DFT results

[LDA] Cs2Al2P2S (space group C2/m): average volume per atom = 26.4 A^3/atom
[r²SCAN] Y3Mg2Al (space group P4/mmm), on the lattice of Y3Ag2Al: bulk resistivity at room temperature = 77.2 μΩ-cm
[SCAN] PtPb2 (space group Fm-3m), on the lattice of PtIn2: mean density of states in a window of roughly ±0.2 eV centred on E_F = 0.338 states/eV per atom, avg. Fermi velocity v_F = 9.904 10⁵ m/s
[SevenNet-l3i5 (machine-learned potential)] Sn2OFBr (space group Cmme), +1.8% shear strain between [010] and [001]: strain-induced change in total energy = -1.023 meV atom⁻¹, shear stress σ_s = -0.111 GPa
[r²SCAN] HfPt2Au (space group P4/mmm), on the lattice of HfPt2Ni: basal-plane resistivity scaling figure of merit (ρ_0λ) = 16.45 10⁻¹⁶ Ω m², c-axis resistivity scaling figure of merit (ρ_0λ) = 8.071 10⁻¹⁶ Ω m²
[LDA] Sb2S2Te (space group R-3m): computed band gap = 0.62 eV
[PBEsol+D4] AuLiCuPSe4 (space group I-4) (remark: doubtful: the cell and its end members may not have kept one structure): mixing enthalpy with respect to I-42m AuCu2PSe4 and I-42m AuLi2PSe4 = 1.749 meV atom⁻¹
[PBEsol] ZnHgSe2 (space group P3m1), on the lattice of CdHgSe2: min. optical phonon freq. at Γ (imag. as negative) = 24.98 cm-1